Within collision-limit rate theory on ωB97M-V//ωB97X-D3(BJ), the bimolecular gas-phase exchange YCl3 + AlI3 → YCl2I + AlClI2 (remark: not checked against measurements; no saddle was found, and the real rate may be far lower; the pair may be trapped as a complex) is found to have a log10 of an upper bound on the high-pressure-limit rate coefficient in cm³ molecule⁻¹ s⁻¹ at 100 °C of -9.7, a log10 of an upper bound on the high-pressure-limit rate coefficient in cm³ molecule⁻¹ s⁻¹ at 200 °C of -9.7, a log10 of an upper bound on the high-pressure-limit rate coefficient in cm³ molecule⁻¹ s⁻¹ at 300 °C of -9.6 and a log10 of an upper bound on the high-pressure-limit rate coefficient in cm³ molecule⁻¹ s⁻¹ at 400 °C of -9.6.